Calculations on Li₆Br₂ICl₃ (P1, triclinic) with r2SCAN yield an ε(0) of 5.